DFT results

Cl2 Cs2 K2 O1 (space group I4/mmm, tetragonal)
functional: vdW-DF-C09
calculated min. direct gap: 1.334 eV

wurtzite CdSe, +1% biaxial strain in the (10-10) plane, other dimensions held
functional: BEEF-vdW
calculated min. direct gap: 0.472 eV
expt.: unstrained CdSe (P63mc): band gap = 1.74 eV (300 K)

LiAlSn2O6 (space group R3)
functional: r²SCAN
ρ: 5.777 g/cc
mean nearest-neighbor separation: 1.940 angstrom
unit cell dimension a: 5.120 angstrom
c-axis lattice parameter: 13.96 angstrom
average distance between Sn and its 6 nearest neighbours: 2.073 angstrom

Cd2 Mg1 O4 Zn1 (space group Pmm2, orthorhombic)
functional: r²SCAN
formation energy from the elements: -1.68 eV atom⁻¹

S3 Se2 Te1 Ti3 (space group R3, rhombohedral), at 2 GPa
functional: rVV10
DOS near EF (about ±0.2 eV): 0.349 states/eV per atom

Sc2Te2O6ClF (space group Pm)
functional: r²SCAN
electron band mass: 1.44 m_0

Mo1 W1 (space group C2/m, monoclinic), on the lattice of TaMo
functional: r²SCAN
mean nearest-neighbor separation: 2.758 angstrom
⟨d⟩ from the W site to its 14 NNs: 2.975 angstrom

Au1 Hg1 Rb1 S2 (space group Cmme, orthorhombic)
functional: vdW-DF-C09
remark: doubtful: it relaxed to a cell whose proportions differ from the given one's by over 8%
formation energy from the elements: -0.68 eV atom⁻¹

Ag1 Ga2 Ni2 (space group P3̄m1, trigonal), on the lattice of Pt2AgGa2
functional: r²SCAN-L
DOS near EF (about ±0.2 eV): 0.568 states/eV per atom

Ta2Mo (space group P4/nmm)
functional: GAM
DOS near EF (about ±0.2 eV): 0.884 states/eV per atom
VRH shear modulus G: 105.5 GPa
VRH-averaged elastic modulus E: 272.5 GPa
single-crystal elastic constant C11: 341.6 GPa
single-crystal elastic constant C12: 149.8 GPa
single-crystal elastic constant C13: 167.0 GPa

WAlSe2S2 (space group Cmmm)
functional: r²SCAN
DOS near EF (about ±0.4 eV): 0.531 states/eV per atom
maximum zone-centre vibrational frequency of the computational cell: 423.1 cm-1

Cu3 Hf1 Ti2 (space group P3̄m1, trigonal), on the lattice of HfTi2Zn3
functional: HSE06
DOS near EF (about ±0.2 eV): 0.436 states/eV per atom
spin polarisation in the vicinity of the Fermi level: -9.85 %
largest on-site spin moment: 1.106 Bohr magnetons

Pd3 Ta1 Ti4 (space group P4/mmm, tetragonal)
functional: PBEsol
DOS near EF (about ±0.2 eV): 1.153 states/eV per atom
VRH shear modulus G: 46.09 GPa
VRH-averaged elastic modulus E: 126.7 GPa
single-crystal elastic constant C11: 243.4 GPa
single-crystal elastic constant C12: 86.44 GPa
single-crystal elastic constant C13: 164.3 GPa

Lu2S2BrI (space group Pmm2)
functional: HSE06+D3
remark: without LO-TO splitting
top zone-centre optical mode: 326 cm-1

Ca5 Sr1 Te6 (space group C2/m, monoclinic)
functional: HSE12+SOC
remark: doubtful
electron band mass: 0.34 m_0

Ag1 La1 Li2 P2 (space group P3̄m1, trigonal), -1.5% uniaxial strain along [0001]
functional: r²SCAN+SOC
V/N: 18.1 Å³/atom